Computed values

When LiMg₃Ti₂B₁₂ (space group P6mm, No. 183) (compare: mixture) is calculated with PBEsol, the volume V from the PBE functional revised for solids (PBEsol) is 9.02 Å^3/atom and the PBEsol formation enthalpy ΔHf at 0 K is -0.430 eV/atom.

When Sr₃Nb₃Mo₄S₁₄F₃ (space group P1, No. 1) (compare: mixture) is calculated with PBEsol, the volume V from the PBE functional revised for solids (PBEsol) is 19.35 Å^3/atom and the PBEsol formation enthalpy ΔHf at 0 K is -1.680 eV/atom.

When Pb₄Bi₂Te (space group R3̄m, No. 166) (compare: mixture) is calculated with PBEsol, the volume V from the PBE functional revised for solids (PBEsol) is 33.44 Å^3/atom and the PBEsol formation enthalpy ΔHf at 0 K is -0.037 eV/atom.

We ran PBEsol on NiMoN₂ (space group P6₃/mmc, No. 194) (compare: mixture) and found that its volume V from the PBE functional revised for solids (PBEsol) is 9.05 Å^3/atom, its PBEsol formation enthalpy ΔHf at 0 K is -0.283 eV/atom and its maximum atomic moment m_max at the PBEsol level is 0.22 Bohr magnetons.